Task: estimate the r²SCAN result for As2 B4 O9 in P3.
Answer: cell volume per atom 14.0 Å³ per atom

Task: estimate the r²SCAN+rVV10 result for As1 Ga1 O3 in P6322.
Answer: total magnetic moment per atom 0.00 Bohr magnetons per atom